Within DFT (PBEsol), a single Ru adatom at a close-packed step of Ag(100) (remark: the same calculation in r2SCAN+rVV10 missed its lab check on metal adatoms; the adatom is metastable, as it's lower once it enters or rearranges the surface) is found to have an atomic adsorption energy at the ascending step edge, relative to the free atom (negative if bound) of -4.092 eV.

Within RPBE, a lone Al adatom at a step of Nb(110) whose edge runs along a close-packed row (remark: the same calculation in r2SCAN+rVV10 missed its lab check on metal adatoms; the slab's magnetism may be an artefact) is found to have an atomic adsorption energy at the ascending step edge, relative to the free atom (negative if bound) of -3.973 eV.